{"formula": "a-Ge40Te39S21", "xc": "r2SCAN with HSE06's shift", "remark": "a learned potential made the glass; this method failed a lab check: Tauc gap, between like materials", "theoretical E_Tauc [eV]": 0.617}
{"formula": "a-Se62Sb16Ge15Sn7", "xc": "r2SCAN with HSE06's shift", "remark": "a learned potential made the glass; this method failed a lab check: Tauc gap, between like materials", "theoretical E_Tauc [eV]": 1.561}
{"formula": "a-SnO2-SiO2 (26 mol% SiO2, balance SnO2)", "xc": "r2SCAN with HSE06's shift", "remark": "a learned potential made the glass", "theoretical E_Tauc [eV]": 2.834, "index of refraction at 633 nm": 1.918}
{"formula": "a-ZnO-SnO2-WO3 (molar ratio 55:33:12)", "xc": "r2SCAN with HSE06's shift", "remark": "a learned potential made the glass", "theoretical E_Tauc [eV]": 3.255, "index of refraction at 633 nm": 2.065}